Ta2Zn [Fmmm] by SG4 → volume per atom 17 Å^3/atom
HfZr$_{2}$Pt$_{2}$NiAl$_{3}$ [Ima2, No. 46] by SevenNet-l3i5 (machine-learned potential) → VRH shear modulus G 22.38 GPa, VRH-averaged elastic modulus E 63.85 GPa, maximum zone-centre phonon frequency ω$_{max}$ of the modelled cell 310.2 cm⁻¹, ν$_{H}$ 0.427, longitudinal wave speed c$_{L}$ in a polycrystal 4.292 km/s, transverse sound velocity v$_{t}$ of the polycrystalline aggregate 1.534 km/s
Ru$_{2}$CoAl$_{3}$ [Cmmm, No. 65] by LDA (remark: doubtful: it includes the strain energy of another functional's geometry) → ΔH$_{f}$ -0.7 eV/atom
TaMo2 [Fd-3m] by SCAN → density of states within about 0.2 eV of the Fermi energy 0.982 states/eV per atom
Ta$_{2}$Sn$_{2}$S$_{7}$Se [P3m1, No. 156] by rVV10 → wavenumber of the lowest-lying optical phonon at the Brillouin zone centre (negative if imaginary) 17.78 cm⁻¹
indium monoselenide, 2D slab, +1.6% uniaxial strain along a shortest lattice vector, other dimensions held by PBEsol → IP 6.0 eV
V$_{2}$CrMn [Fm$\bar{3}$m, No. 225] by PBEsol → compression modulus 252 GPa
Sc$_{2}$MnGa [P4/mmm, No. 123] by r²SCAN → density of states within about 0.2 eV of the Fermi energy 0.790 states/eV per atom, average v$_{F}$ 3.245 10⁵ m/s, electron spin polarization in an energy window around E$_{F}$ -36.71 %, VRH shear modulus G 43.56 GPa, VRH-averaged elastic modulus E 109.2 GPa, elastic tensor component C$_{11}$ 105.1 GPa
Y2O2Te [I4/mmm], +2% biaxial strain in the (110) plane by optB88-vdW (remark: doubtful) → electron band mass 1.89 m_0
La$_{3}$Ni$_{2}$S$_{6}$ [I4/mmm, No. 139], -2.4% biaxial strain in the (001) plane by PET-OMat-S (machine-learned potential) → ΔE vs. the undeformed cell 12.90 meV atom⁻¹, ⟨σ$_{∥}$⟩ (tension positive) -4.098 GPa
MnFe$_{4}$Co$_{4}$Ni [P4mm, No. 99], -3% uniaxial strain along [110] by r²SCAN → density of states within about 0.2 eV of the Fermi energy 0.864 states/eV per atom, electron spin polarization in an energy window around E$_{F}$ -57.77 %, largest local spin magnetic moment μ$_{spin}$ 3.067 μB
Au$_{4}$Zn$_{2}$Al [I4/mmm, No. 139], +1.6% biaxial strain in the (001) plane by PBEsol (remark: doubtful) → ΔE vs. the undeformed cell 1.393 meV atom⁻¹